First-principles data

Crystal; Symmetry; Theory; Remark; Energy of formation [eV per atom]
Al3InSc2N6; #164; GAM; -; -0.39
SnPbMgS3; #156; DFT (LDA); -; -0.85
Cs2Na2STe; P4mm; DFT-PBEsol; -; -1.04
KVBr6; C2/m; N12; -; -0.84
BaPdF6; Fm-3m; r²SCAN+SOC; -; -2.52
Sc2SbTe; #166; DFT-r2SCAN; -; -1.25
ZnHg3STe3; #160; SevenNet-0 (machine-learned potential); -; -0.25
TiRu2CN2; #139; DFT (LDA); doubtful: it includes the strain energy of another functional's geometry; -0.08